Q: What does PET-OMat-S (machine-learned potential) give for InGa2PBi2 in I-4m2, no. 119?
A: The volume is 31 Å3/atom.